{"compound": "MnFe₂SnN", "space_group": "P4/mmm", "method": "r2SCAN+SOC", "orbital moments (spins along c, Mn) [μB]": 0.037, "orbital moments (spins along c, Fe) [μB]": 0.033, "orbital moments (spins along c, N) [μB]": 0.005, "orbital moments (spins along a, Mn) [μB]": 0.013}
{"compound": "GeO2", "space_group": "Ama2", "method": "r²SCAN", "rms displacement along one axis at 298 K (Ge) [Å]": 0.096, "rms displacement along one axis at 298 K (O) [Å]": 0.127}
{"compound": "Zn₂SnSe₄", "space_group": "I4̄", "system": "substitutional manganese impurity at the tin site (Mn(Sn)), growth conditions most conducive to defect formation", "method": "r2SCAN+rVV10 with HSE06 band edges", "formation energy with Fermi level in mid gap [eV]": 1.37}
{"compound": "CaCo₂AsP", "space_group": "I4mm", "method": "r2SCAN+SOC", "orbital moments (spins along c, Co) [μB]": 0.027, "orbital moments (spins along a, Co) [μB]": 0.019}
{"compound": "Y2Fe2Ga2C", "space_group": "C2/m", "method": "r²SCAN", "Curie Weiss temperature [K]": 52}
{"compound": "ordered Ba₀.₅Sr₀.₅O", "space_group": "R3̄m", "system": "substitutional iron impurity at the strontium site (Fe(Sr)), growth conditions most conducive to defect formation", "method": "r2SCAN with HSE06 band edges", "formation energy with Fermi level at valence band top (charge +4) [eV]": -3.11, "formation energy with Fermi level at valence band top (charge +3) [eV]": -2.91, "formation energy with Fermi level at valence band top (charge +2) [eV]": -2.33, "formation energy with Fermi level at valence band top (charge +1) [eV]": -0.90}
{"compound": "LaSe₂", "space_group": "P4/nmm", "method": "r2SCAN+SOC", "remark": "The undoped crystal's own electrons and holes change the coefficient by 10 μV/K or more up to 10²⁰ per cm³ at 300 K, up to 10²¹ at 600 K and up to 10²¹ at 900 K, and the second set's often at heavier doping and lower temperature too. Those values hang on the overlap, and on giving electrons and holes the same relaxation time. r2SCAN can close a real gap", "undoped Seebeck coefficient (a, 300 K) [μV/K]": 1, "undoped Seebeck coefficient (a, 900 K) [μV/K]": 2}
{"compound": "PdAuBi", "space_group": "I4mm", "method": "r²SCAN", "quadrupole coupling size (Au) [MHz]": 124, "highest NQR line (Au) [MHz]": 62.2}